{"compound": "YMgSi2", "space_group": "I41/amd", "method": "r2SCAN", "volume-normalized absorption cross section of a small nanosphere in water (400–700 nm) [μm²/μm³]": 13, "volume-normalized absorption cross section of a small nanosphere in water (700–1350 nm) [μm²/μm³]": 5.3}
{"compound": "Zn₂Mg₃Ca₄", "space_group": "C2/m", "method": "r2SCAN", "volume-normalized absorption cross section of a small nanosphere in water (400–700 nm) [μm²/μm³]": 32, "volume-normalized absorption cross section of a small nanosphere in water (700–1350 nm) [μm²/μm³]": 3.6}
{"compound": "Sc2InS", "space_group": "R3m", "method": "r2SCAN", "volume-normalized absorption cross section of a small nanosphere in water (400–700 nm) [μm²/μm³]": 20, "volume-normalized absorption cross section of a small nanosphere in water (700–1350 nm) [μm²/μm³]": 6.6}
{"compound": "Ca4PdAl3", "space_group": "Pmm2", "method": "r2SCAN", "volume-normalized absorption cross section of a small nanosphere in water (400–700 nm) [μm²/μm³]": 35, "volume-normalized absorption cross section of a small nanosphere in water (700–1350 nm) [μm²/μm³]": 6.1}
{"compound": "Tl₄LaCa₃", "space_group": "R3̄m", "method": "r2SCAN", "volume-normalized absorption cross section of a small nanosphere in water (400–700 nm) [μm²/μm³]": 23, "volume-normalized absorption cross section of a small nanosphere in water (700–1350 nm) [μm²/μm³]": 5.5}
{"compound": "Ga₃AgY₂", "space_group": "P3m1", "method": "r2SCAN", "volume-normalized absorption cross section of a small nanosphere in water (400–700 nm) [μm²/μm³]": 13, "volume-normalized absorption cross section of a small nanosphere in water (700–1350 nm) [μm²/μm³]": 3.6}
{"compound": "Pd₄La₂SrGe₄", "space_group": "Immm", "method": "r2SCAN", "volume-normalized absorption cross section of a small nanosphere in water (400–700 nm) [μm²/μm³]": 22, "volume-normalized absorption cross section of a small nanosphere in water (700–1350 nm) [μm²/μm³]": 8.3}
{"compound": "Zn₂RhMg", "space_group": "P4/mmm", "method": "r2SCAN", "volume-normalized absorption cross section of a small nanosphere in water (400–700 nm) [μm²/μm³]": 23, "volume-normalized absorption cross section of a small nanosphere in water (700–1350 nm) [μm²/μm³]": 4.7}
{"compound": "Ga₄Ni₄Ca₃", "space_group": "I4̄3m", "method": "r2SCAN", "volume-normalized absorption cross section of a small nanosphere in water (400–700 nm) [μm²/μm³]": 23, "volume-normalized absorption cross section of a small nanosphere in water (700–1350 nm) [μm²/μm³]": 6.6}
{"compound": "PtBaAs₂", "space_group": "Cmcm", "method": "r2SCAN", "volume-normalized absorption cross section of a small nanosphere in water (400–700 nm) [μm²/μm³]": 21, "volume-normalized absorption cross section of a small nanosphere in water (700–1350 nm) [μm²/μm³]": 7.0}
{"compound": "PdHfSc₂", "space_group": "P4/mmm", "method": "r2SCAN", "volume-normalized absorption cross section of a small nanosphere in water (400–700 nm) [μm²/μm³]": 23, "volume-normalized absorption cross section of a small nanosphere in water (700–1350 nm) [μm²/μm³]": 4.4}
{"compound": "Ti₈C₂N", "space_group": "C2/m", "method": "r2SCAN", "volume-normalized absorption cross section of a small nanosphere in water (400–700 nm) [μm²/μm³]": 15, "volume-normalized absorption cross section of a small nanosphere in water (700–1350 nm) [μm²/μm³]": 5.7}
{"compound": "NiFeTa₂", "space_group": "Amm2", "method": "r2SCAN", "volume-normalized absorption cross section of a small nanosphere in water (400–700 nm) [μm²/μm³]": 9.5, "volume-normalized absorption cross section of a small nanosphere in water (700–1350 nm) [μm²/μm³]": 3.6}
{"compound": "Pd₁₂Y₃La", "space_group": "P4/mmm", "method": "r2SCAN", "volume-normalized absorption cross section of a small nanosphere in water (400–700 nm) [μm²/μm³]": 8.2, "volume-normalized absorption cross section of a small nanosphere in water (700–1350 nm) [μm²/μm³]": 6.3}
{"compound": "Pt2InGe2", "space_group": "C2/m", "method": "r2SCAN", "volume-normalized absorption cross section of a small nanosphere in water (400–700 nm) [μm²/μm³]": 12, "volume-normalized absorption cross section of a small nanosphere in water (700–1350 nm) [μm²/μm³]": 5.4}
{"compound": "GaZn₂Rh₃", "space_group": "P4/mmm", "method": "r2SCAN", "volume-normalized absorption cross section of a small nanosphere in water (400–700 nm) [μm²/μm³]": 18, "volume-normalized absorption cross section of a small nanosphere in water (700–1350 nm) [μm²/μm³]": 8.1}
{"compound": "GaCuTi", "space_group": "Cmcm", "method": "r2SCAN", "volume-normalized absorption cross section of a small nanosphere in water (400–700 nm) [μm²/μm³]": 13, "volume-normalized absorption cross section of a small nanosphere in water (700–1350 nm) [μm²/μm³]": 4.7}
{"compound": "La3IrIn3Si2", "space_group": "P-62m", "method": "r2SCAN", "volume-normalized absorption cross section of a small nanosphere in water (400–700 nm) [μm²/μm³]": 10, "volume-normalized absorption cross section of a small nanosphere in water (700–1350 nm) [μm²/μm³]": 3.1}
{"compound": "Al₂Pd₄Ba₃", "space_group": "C2/m", "method": "r2SCAN", "volume-normalized absorption cross section of a small nanosphere in water (400–700 nm) [μm²/μm³]": 27, "volume-normalized absorption cross section of a small nanosphere in water (700–1350 nm) [μm²/μm³]": 6.1}
{"compound": "PtPd₆Ni", "space_group": "P4/mmm", "method": "r2SCAN", "volume-normalized absorption cross section of a small nanosphere in water (400–700 nm) [μm²/μm³]": 14, "volume-normalized absorption cross section of a small nanosphere in water (700–1350 nm) [μm²/μm³]": 2.7}
{"compound": "Al₂Cu₂Pt₂TiSc", "space_group": "P4̄m2", "method": "r2SCAN", "volume-normalized absorption cross section of a small nanosphere in water (400–700 nm) [μm²/μm³]": 16, "volume-normalized absorption cross section of a small nanosphere in water (700–1350 nm) [μm²/μm³]": 3.9}
{"compound": "Al₂PdNi₉", "space_group": "P4/mmm", "method": "r2SCAN", "volume-normalized absorption cross section of a small nanosphere in water (400–700 nm) [μm²/μm³]": 17, "volume-normalized absorption cross section of a small nanosphere in water (700–1350 nm) [μm²/μm³]": 3.7}
{"compound": "Sn₃YBa", "space_group": "Cmcm", "method": "r2SCAN", "volume-normalized absorption cross section of a small nanosphere in water (400–700 nm) [μm²/μm³]": 13, "volume-normalized absorption cross section of a small nanosphere in water (700–1350 nm) [μm²/μm³]": 6.2}
{"compound": "CaAgAuAl2", "space_group": "Imm2", "method": "r2SCAN", "volume-normalized absorption cross section of a small nanosphere in water (400–700 nm) [μm²/μm³]": 23, "volume-normalized absorption cross section of a small nanosphere in water (700–1350 nm) [μm²/μm³]": 5.1}